Within SevenNet-0 (machine-learned potential), Sc3Sb2Te (P-3m1) is found to have a ΔH_f of -1.1 eV per atom.

rhombohedral GaAlP2 (R3m, #160) was studied in r²SCAN, where its ΔH_f equals -0.6 eV per atom.